DFT (r2SCAN) gives an O atom (bonded to 1 Ga and 3 Zn; 3.80 Å from the defect) at an O vacancy (charge +2; the missing O was bonded to 1 Ga and 3 Zn; nearest metals Ga at 2.0 Å, Zn at 2.1 Å, Zn at 2.7 Å, Zn at 2.8 Å and Ga at 3.4 Å) in a-In–Ga–Zn–O with cation ratio In:Ga:Zn = 1:3:6 (remark: such values missed their lab check; a learned potential made the glass; the sign means little, as η is near 1) a quadrupole coupling C_Q of ¹⁷O of 1.29 MHz and a field-gradient asymmetry η of 0.96.
DFT (r2SCAN) predicts that an O atom (bonded to 4 In; to 3 In without the defect; 3.33 Å from the defect) at an O vacancy (charge 0; the missing O was bonded to 2 In and 1 Zn; nearest metals Zn at 1.7 Å, In at 2.1 Å, In at 2.5 Å, Zn at 2.7 Å and In at 3.0 Å) in amorphous In-Zn-O with In:Zn = 5:1 (remark: such values missed their lab check; a learned potential made the glass; it may ionize in a larger cell) has a quadrupole coupling C_Q of ¹⁷O of -2.72 MHz and a field-gradient asymmetry η of 0.66.
HSE06 on r2SCAN geometries predicts that H_i at the undissociated 60° dislocation core in Si [Fd-3m] (Burgers vector 1/2⟨110⟩, line along ⟨110⟩, glide plane (111), core structure: glide set, with a 5/7 ring and its core atoms paired along the line, one defect per 15.4 Å of line) (remark: the same calculation in r2SCAN missed its lab check) has a binding energy to the dislocation (positive if they attract, Fermi level at mid-gap, charge 0 at the core and +1 in the bulk) of 0.73 eV and a binding energy to the dislocation (positive if they attract, charge +1) of 0.61 eV.
r2SCAN+rVV10 with HSE06 band edges + a hydrogenic model with r2SCAN's band mass gives silver on the lead site in galena (PbS) [Fm-3m] (remark: spin-orbit coupling matters here, and is left out; less sure for a partly filled d or f shell; this method missed its lab check) a transition level above valence band (0/-1) of 0.00 eV and a transition level below conduction band (0/-1) of 0.80 eV.
DD-PBE0 on HSE06 geometries predicts that Li on Ga's site next to O on N's site in wurtzite GaN [P63mc] (charge 0, spin 1/2, about Cs symmetry, nucleus: Ga with 4 N at 1.92 to 1.96 Å, 1.94 Å from the atom with the most spin, mean of 2 alike) (remark: the isotropic part lacks core polarization) has an isotropic ⁶⁹Ga hyperfine coupling a of -88.7 MHz and an axial ⁶⁹Ga hyperfine coupling b (A∥ = a + 2b) of 0.82 MHz.
r2SCAN ΔSCF on r2SCAN+rVV10 geometries gives a surface O atom (bonded to 3 Hf; 4.7 Å below the adsorbate-free surface's top heavy atom; one of 2 alike) beside intact adsorbed MgCp2 on fluorinated (-111) surface of monoclinic HfO2 with 18.3 F atoms per nm² (surface concentration Γ = 0.76 nm⁻²) (remark: its lab check passed, but had no case like this; the surface is metastable, as it has a lower form; partly dissociated, with a bond stretched by over 18%; a bond of the surface opens) a core-level O 1s binding energy (from the vacuum level of the adsorbate-free surface, calibrated to one measured line) of 537.37 eV, a core-level O 1s binding-energy shift (relative to the substrate's own line) of -0.47 eV, an initial-state part of the O 1s shift (relative to the substrate's own line) of -0.34 eV and a final-state (screening) part of the O 1s shift (relative to the substrate's own line) of -0.13 eV.
HISS gives a vacancy of Al next to a vacancy of N in wurtzite AlN [P63mc] (net spin 0 μB at charge +2 and 1 μB at charge +1) (remark: the spin is unsure; may be a broken-symmetry spin state; this method missed its lab check) a transition level above valence band (+2/+1) of 1.71 eV and a transition level below conduction band (+2/+1) of 4.91 eV.
hybrid DFT (HSE06) predicts that the zinc–fluorine complex (Zn_Ga–F_O) in beta-Ga2O3 [C2/m] (charge +1, spin 1/2, on the Ga site with 4 O at a mean 1.84 Å and the O site with 3 Ga at a mean 1.91 Å, about C1 symmetry, nucleus: Zn with 3 O at 1.86 to 1.96 Å and 1 F at 2.02 Å, part of the defect, 1.96 Å from the atom with the most spin) (remark: the isotropic part lacks core polarization) has an isotropic ⁶⁷Zn hyperfine coupling a of -11.6 MHz and an axial ⁶⁷Zn hyperfine coupling b (A∥ = a + 2b) of -1.01 MHz.
HSE06//r2SCAN+rVV10 predicts that the (10-10) face of beta-Si3N4, initially pristine, after hydrogen adsorption to a coverage of 4.5 atoms per nm² (1.32 nm^2 surface supercell) (remark: a rebuilt layer, which a real surface needn't reach) has a shift of the vacuum level from the unmodified surface (against the potential deep in the slab) of -0.94 eV.
r2SCAN ΔSCF on r2SCAN+rVV10 geometries gives a Si atom (in C8H23OSb2Si2; bonded to 3 C and Sb; one of 2 alike) of the adsorbed product of the step O-Sb(OEt)2* + Sb(SiMe3)3 → O-Sb(OEt)(Sb(SiMe3)2)* + SiMe3(OEt) (earlier: Sb(OEt)3 binds at O-H and loses OEt as EtOH) on low-cristobalite SiO2 (101) facet terminated by single silanols at 4.9/nm² (surface concentration Γ = 0.61 nm⁻²) (remark: not checked against measurements; the product may have lower forms) an initial-state part of the Si 2p3/2 shift (relative to Si bonded to 3 C and Sb in gaseous Sb(SiMe3)3) of 0.88 eV.
RPBE//rev-vdW-DF2 gives the elementary step SiH(CH3)3* → Si(CH3)3* + H* on CH3-covered Ir(111) with 7.8 preadsorbed CH3 per nm² (cell cross-section 1.03 nm^2) (remark: the barrier may be too high, as the path starts above the reactants' lowest state; the layer rearranges into a higher form than its reference, and a lower one may exist) an energy of the transition state relative to the gas-phase reactant of 3.15 eV.
DFT-PBEsol gives the Pd-doped (11-22)[1-100] symmetric tilt GB in hcp Ru (Γ = 1/0.95 atoms/nm²) (remark: the same calculation in r2SCAN missed its lab check) a segregation energy from a substitutional site in bulk Ru (negative if bound) (most stable site) of -0.23 eV.
HISS gives the hydrogen–carbon complex (H_i–C_O) in alpha-Al2O3 (spin-polarized, total moment 0 μB at charge state +1 and 1 μB at charge state 0) (remark: this method missed its lab check) a transition level above valence band (+1/0) of 3.11 eV and a transition level below conduction band (+1/0) of 6.33 eV.
DFT (r2SCAN) gives interstitial Zn in amorphous W36Si14N50 (geometry-optimized from the largest cavities, site average) (remark: a learned potential made the glass) a Bader charge of Zn (at the easiest hop's saddle) of 0.97 e, a Bader volume of Zn (at the easiest hop's saddle) of 11.8 Å³, a magnetic moment of Zn (at the easiest hop's saddle) of 0 μB and a distance from Zn to its nearest atom (at the easiest hop's saddle) of 2.01 Å.
r2SCAN molecular dynamics predicts that one impact of a neutral 25 eV Ar atom on Si0.5Ge0.5(100)-(2×1), with one H on each dimer atom (incident along the normal, aimed at a point 0.1 Å from the highest Si atom, on a line that passes 0.50 Å from H 1.4 Å above the top and 0.10 Å from Si at the top, slab at 0 K, depths below the host's highest atom, negative above it) (remark: one trajectory, not a mean) has a kinetic energy of the projectile (at 33.4 fs) of 6.21 eV, a kinetic energy of the projectile (at 67.3 fs) of 0.32 eV, a kinetic energy of the projectile (at 143.3 fs) of 0.67 eV, a kinetic energy of the projectile (at 212.4 fs) of 0.63 eV, a kinetic energy of the projectile (at 329.6 fs) of 0.49 eV and a kinetic energy of the projectile (at 405.4 fs) of 0.55 eV.
DFT (r2SCAN) gives I migration by the interstitial mechanism in RhAl [Pm-3m] (at the highest saddle for diffusion in three dimensions, I next to 3 Al and 6 Rh, host Al displaced off the lattice sites) a shortest I-Al distance of 2.29 Å, a shortest I-Rh distance of 2.35 Å, a distance of I from the nearest ideal Al site (a vacated one) of 1.09 Å and a length of I's hop of 1.68 Å.
r2SCAN ΔSCF on r2SCAN+rVV10 geometries predicts that a C atom (bonded to 3 H and N; one of 6 alike) of intact adsorbed SiH(NMe2)3 on OH-terminated m-ZrO2(-111) (4.5 bridging OH nm⁻²) (surface concentration Γ = 0.75 nm⁻²) (remark: not checked against measurements; a bond of the surface opens) has a core-level C 1s binding-energy shift (relative to C bonded to 3 H and N in gaseous SiH(NMe2)3) of -0.59 eV, an initial-state part of the C 1s shift (relative to C bonded to 3 H and N in gaseous SiH(NMe2)3) of 0.59 eV and a final-state (screening) part of the C 1s shift (relative to C bonded to 3 H and N in gaseous SiH(NMe2)3) of -1.18 eV.
r2SCAN with half a core hole gives the O atom (of those within 4 Å) whose 1s level changes most at an O vacancy (charge +2) in a-In–Ga–Zn–O with cation ratio In:Ga:Zn = 3:1:2 (remark: such values missed their lab check; a learned potential made the glass; some sites aren't minima in HSE06; some sites include a lasting rearrangement of the glass) a centroid of the O K-edge absorption (over 528 to 548 eV, with 1 eV broadening, calibrated to ZnO's measured peak, mean over the 6 sites where it's bonded to 2 In, 1 Ga and 1 Zn) of 538.70 eV, a centroid of the O K-edge absorption (over 528 to 548 eV, with 1 eV broadening, calibrated to ZnO's measured peak, mean over the 5 sites where it's bonded to 2 In and 2 Zn) of 538.41 eV, a centroid of the O K-edge absorption (over 528 to 548 eV, with 1 eV broadening, calibrated to ZnO's measured peak, mean over the 3 sites where it's bonded to 3 In) of 538.18 eV, a centroid of the O K-edge absorption (over 528 to 548 eV, with 1 eV broadening, calibrated to ZnO's measured peak, mean over the 3 sites where it's bonded to 1 In, 1 Ga and 1 Zn) of 538.58 eV, a shift of the onset of the O K-edge absorption (relative to the same atom without the defect, mean over 29 sites) of -0.11 eV and a shift of the onset of the O K-edge absorption (relative to the same atom without the defect, lowest of 29 sites) of -1.53 eV.
HISS predicts that an N vacancy near the interface of Si3N4 on polar GaN surfaces (a-Si3N4/GaN(0001) Ga-face, interface 1, 1.2 Å into the a-Si3N4) (remark: one site in one model; shallow levels aren't counted) has a stable charge with the Fermi level at the VBM of GaN of 3 e and a stable charge with the Fermi level at the CBM of GaN of -1 e.
HSE06-D3(BJ)//r2SCAN+rVV10 gives the reaction AlMe3 → AlMe2* + Me* (dissociative adsorption) on adsorbate-free anatase TiO2(101) (slab area 1.16 nm² per cell) (remark: r2SCAN+rVV10 missed its lab check on barriers) an activation barrier (from the adsorbed state) of 0.28 eV, a transition-state energy (relative to the separated reactants) of -1.49 eV and a reverse barrier of 0.44 eV.
r2SCAN+rVV10//rev-vdW-DF2 predicts that adsorbed SiH4 on Mo(321) with preadsorbed F at 10.8 atoms/nm² (cell cross-section 1.11 nm^2) (remark: a rough estimate, and no saddle; the path's top lies elsewhere) has an energy to press the molecule through the layer, relative to the gas of 0.21 eV.
rev-vdW-DF2 predicts that CH2CHCHCO(ads) on RuAl(110) with Al/Ru termination (remark: this method missed its lab check) has an adsorption energy (negative if bound) of -2.82 eV and a formation energy (against CH4(g), H2O(g) and H2(g)) of 3.60 eV.
r2SCAN+rVV10 gives antiparallel bilayer CdI2 with AbC AcB stacking (stacking written from the bottom layer up, anion sites capitalized) an interlayer spacing between the facing atomic planes of 3.494 Å, an interlayer shear mode of rigid layers of 11.4 cm-1 and an interlayer breathing mode of rigid layers of 22.1 cm-1.
RPBE on r2SCAN geometries gives bismuth diffusion via vacancies in Ti2CN [I41/amd] (ordered-alloy cell, substitutional defect at Ti as a complex with a Ti monovacancy) (remark: the same calculation in r2SCAN missed its lab check) an activation energy of diffusion at a fixed vacancy concentration of 3.55 eV.
HISS gives interstitial H in amorphous In-W oxide (In:W = 14:1) (156-atom sample no. 4, Fermi level at the conduction band minimum, against ½H2) (remark: a learned potential made the glass; not checked against measurements) a formation energy at the most stable site (charge +1) of -1.19 eV.
a mean-field microkinetic model on r2SCAN+rVV10//rev-vdW-DF2 (worse than guessing on published processes) predicts that thermal ALD of Mo5Si3 on Si-terminated Mo5Si3(110) from Mo(N(CH3)2)4, then Si3H8 (doses: 10 Pa for 2 s then 100 Pa for 10 s, with 5 s purges) (remark: this model missed its lab check; growth from the precursor alone may be false; the model has no sink for the precursor's carbon, so any that stays limits growth; saturation is unsure, as dense layers rebuild the surface; no growth of Mo5Si3, with solid SiC favoured; that may be false, as this functional puts deposition too far uphill) has a net Mo growth per cycle (100 °C) of 0.00 atoms/nm², a net Si growth per cycle (100 °C) of 0.00 atoms/nm², a net Mo growth per cycle (200 °C) of 0.095 atoms/nm² and a net Si growth per cycle (200 °C) of 0.19 atoms/nm².
hybrid DFT (HSE06) gives gold on the germanium site in tetragonal GeO2 (most stable configuration of each charge state) (remark: the supercell may bias an open shell's anisotropy; not checked against measurements) a lowest principal value of the elastic dipole (positive if it expands the crystal) (charge -1, Fermi level at the valence band top) of 12.7 eV, a middle principal value of the elastic dipole (positive if it expands the crystal) (charge -1, Fermi level at the valence band top) of 21.1 eV and a highest principal value of the elastic dipole (positive if it expands the crystal) (charge -1, Fermi level at the valence band top) of 25.5 eV.
harmonic transition-state theory on optB88-vdW//rev-vdW-DF2 gives the reaction AlH(acac)* → AlH* + acac* on Al/Cu-terminated θ-CuAl2(101) (acac: acetylacetonate) (remark: the same calculation in rev-vdW-DF2 missed its lab check on barriers) a log10 of the forward rate constant in s⁻¹ (200 °C) of 0.5, a log10 of the forward rate constant in s⁻¹ (300 °C) of 3.1, a log10 of the forward rate constant in s⁻¹ (400 °C) of 4.9 and a log10 of the backward rate constant in s⁻¹ (300 °C, per site at unit coverages) of 8.7.
harmonic transition-state theory on RPBE//rev-vdW-DF2 gives CH2CCH2* dissociation to CH2CCH* + H* at the (111) surface of platinum a log10 of the forward rate constant in s⁻¹ (200 °C) of 5.1, a log10 of the forward rate constant in s⁻¹ (300 °C) of 6.5, a log10 of the forward rate constant in s⁻¹ (400 °C) of 7.5, a log10 of the backward rate constant in s⁻¹ (300 °C, per site at unit coverages) of 6.2 and a log10 of the reaction probability per collision from the gas (300 °C) of -0.8.
DFT (r2SCAN) predicts that wurtzite GaN with 4.17% Mg and 4.17% Sn on the cation sublattice (σ = 0, Ga44Mg2Sn2N48 SQS (one configuration), homogeneous P reversal, wurtzite → h-BN-like → inverted wurtzite) (remark: not checked against measurements) has a switching barrier of 456.3 meV per formula unit, an energy of the reversed state relative to the start, with the dopants left in place of 0.8 meV per formula unit and a spontaneous polarization (half the charge switched along c) of 131.5 μC/cm².
binary-encounter-Bethe (BEB) theory on G0W0 levels//ωB97X-D3(BJ) gives gaseous SnMe2 (name: dimethyltin) (remark: this method missed its lab check) a peak total electron-impact ionization cross section of 11.6 Å².
DFT (r2SCAN) gives the interstitial N-N pair in Co [Fm-3m] (108-atom host supercell) (remark: not checked against measurements; r2SCAN overstates cobalt's moment; only an order of magnitude, with no vibrational entropy) a log10 of the equilibrium pairing constant (the pairs' concentration over the product of the lone atoms', all per host atom, in dilute solution at 100 °C) of 3.3 and a log10 of the equilibrium pairing constant (the pairs' concentration over the product of the lone atoms', all per host atom, in dilute solution at 400 °C) of 2.1.